Simulation summary

With MS0, we obtain for the Mg-Rh-In compound Mg$_{3}$Rh$_{3}$In (R-3m) an electronic density of states near the Fermi level (within about 0.2 eV) of 0.284 states/eV per atom.
With DFT-PBEsol, we obtain for the Mg-La-Cu-Ga compound MgLaCuGa$_{2}$ (I-4m2) an electronic density of states near the Fermi level (within about 0.2 eV) of 0.485 states/eV per atom, a VRH shear modulus G of 41.65 GPa, a Young's modulus (Voigt–Reuss–Hill average) of 105.2 GPa, an elastic modulus C$_{11}$ of 123.0 GPa, an elastic modulus C$_{12}$ of 45.41 GPa and an elastic modulus C$_{13}$ of 56.15 GPa.
Calculations on the zinc lanthanum nickel arsenide ZnLaNi$_{2}$As$_{2}$ (P-3m1) (on the lattice of MgLaNi2As2) with BLYP yield an electronic density of states near the Fermi level (within about 0.2 eV) of 0.679 states/eV per atom.
With DFT (LDA), we obtain for Hf3C2N (P-3m1) an electronic density of states near the Fermi level (within about 0.2 eV) of 0.160 states/eV per atom.
Calculations on the Zr-W-V compound Zr$_{2}$WV$_{3}$ (R-3m) with vdW-DF2 yield an electronic density of states near the Fermi level (within about 0.2 eV) of 1.746 states/eV per atom.
With DFT-PBEsol, we obtain for the Ru-Rh-In compound RuRh$_{2}$In (Fm-3m) an electronic density of states near the Fermi level (within about 0.2 eV) of 1.502 states/eV per atom, a mean carrier speed at the Fermi energy of 1.698 10⁵ m/s, a DOS spin polarization near E$_{F}$ of -50.37 % and a largest local magnetic moment (spin contribution) of 1.626 μB.
Calculations on HfZrS$_{3}$Te (P3m1) with M06-SX yield an electronic density of states near the Fermi level (within about 0.2 eV) of 0.104 states/eV per atom.
With hybrid DFT (HSE06), we obtain for SrCaN4 (C2) (+2% uniaxial strain along [010]) an electronic density of states near the Fermi level (within about 0.2 eV) of 0.370 states/eV per atom, a strain-induced change in total energy of 1.012 meV atom⁻¹ and a uniaxial stress σ (positive in tension) of 1.116 GPa.